Computed values

Task: estimate the DD-PBE0 result for an O vacancy holding one H in amorphous In-La oxide (In:La = 5:1) (remark: a learned potential made the glass; not checked against measurements; leaves out levels buried in the valence band; some of its traps are shallow in r2SCAN, and may ionise in a larger cell).
Answer: inter-site standard deviation of the occupied defect-state Kohn-Sham eigenvalue, charge -1 0.52 eV

Q: What does HISS give for an O vacancy holding one H in amorphous Ga-Sn oxide (Ga:Sn = 1:1) (remark: a learned potential made the glass; not checked against measurements; leaves out levels buried in the valence band; some of its traps are shallow in r2SCAN, and may ionise in a larger cell)?
A: The inter-site standard deviation of the occupied defect-state Kohn-Sham eigenvalue, charge -1 is 0.41 eV.

Q: What does r2SCAN meta-GGA give for H_i defect in amorphous In-Hf oxide, cation ratio In:Hf = 5:1 (remark: a learned potential made the glass; not checked against measurements; leaves out levels buried in the valence band; some of its traps are shallow in r2SCAN, and may ionise in a larger cell)?
A: The site-to-site scatter (1σ) of the occupied KS defect level, charge state -1, hydroxyl and two trapped electrons is 0.26 eV.

Task: estimate the HSE06 hybrid DFT result for an O vacancy in amorphous In-Sc oxide (In:Sc = 5:1) (remark: a learned potential made the glass; probably too shallow; leaves out levels buried in the valence band).
Answer: inter-site standard deviation of the occupied defect-state Kohn-Sham eigenvalue, charge 0 0.23 eV